DFT results

Formula	System	Functional	Remark	C_Q(⁶⁷Zn) [MHz]
amorphous InGaZnO4	Zn atom (bonded to 5 O at 1.93 to 2.25 Å), defect-free, quenched sample 5	LAK on r2SCAN geometries	such values missed their lab check; a learned potential made the glass	-13.4